Q: What does PBEsol give for MnB2SiO6 [R-3] (remark: doubtful)?
A: The hole mass (harmonic mean over directions) is 4.152 m_e.